Calculated properties

PET-OMat-S (machine-learned potential) run on HfNb₂Mo₃ [Cmmm] finished: V/N = 17.4 Å^3/atom
DFT (r2SCAN) run on LuPd₂Sn [Fm3̄m] (remark: without LO-TO splitting) finished: highest phonon wavenumber at q = 0 (without LO–TO splitting) = 135 1/cm
MACE-MPA-0 (machine-learned potential) run on YNi2SiP [I4mm] finished: bulk modulus = 130 GPa
DFT (r2SCAN) run on Ca4YScSe6 [C2/m] finished: average DOS within approximately ±0.4 eV of the Fermi level = 0.380 states/eV per atom, highest zone-center phonon frequency of the computed cell = 230.2 1/cm, enthalpy of mixing ΔH_mix from the Immm end members Ca₂ScSe₃ and Ca₂YSe₃ = 0.529 meV/atom
DFT (r2SCAN) run on Ga₃AlP₃Sb [Cm] finished: formation energy = -0.45 eV per atom
DFT (r2SCAN) run on BaRhSnGe₂ [I4mm], lattice fixed to that of BaNiSnGe₂ finished: bulk resistivity × MFP, c direction = 16.97 10⁻¹⁶ Ω m²
DD-r2SCANH+SOC run on Hf₄Se₇S [Cm] finished: calculated band gap = 1.07 eV
DFT (r2SCAN) run on NaLi₃Cu₄S₄ [C2/m] finished: effective mass of electrons = 0.20 m_e
TM run on ScZrTi₂As₂ [I4mm] finished: formation energy = -1.10 eV per atom
rVV10 run on HfZrTi₂S₈ [P3m1], -1% uniaxial strain parallel to [112̄0] finished: lowest zone-center optical phonon frequency (negative if imaginary) = -53.93 1/cm
DFT (r2SCAN) run on Nb5Zn [P-62m] finished: V/N = 17.8 Å^3/atom
DFT-PBEsol run on Mg₂ZnCdTe₄ [I4̄] finished: bulk modulus = 40 GPa
DFT-PBEsol run on GaAlBAs3 [P3m1], at 2.5 GPa finished: lowest zone-center optical phonon frequency (negative if imaginary) = 55.91 1/cm, average lattice thermal conductivity at 300 K = 27.69 W/(m·K), κ_L perpendicular to c at 300 K = 30.95 W/(m·K), lattice thermal conductivity in the c direction at 300 K = 21.16 W/(m·K), mean κ_lat of the monoisotopic crystal at T = 300 K = 28.15 W/(m·K)
DFT (r2SCAN) run on Na₄GaI₂Cl₃ [Cm] finished: average high-frequency dielectric constant = 3.282, directionally averaged long-wavelength refractive index = 1.812
HSE12+SOC run on SrAuZn₂Ga [Imm2] finished: calculated band gap = 0.00 eV
OFR2 run on lutetium monosilicide [Cmcm] finished: average DOS within approximately ±0.2 eV of the Fermi level = 0.441 states/eV per atom, average Fermi velocity = 5.103 10⁵ m/s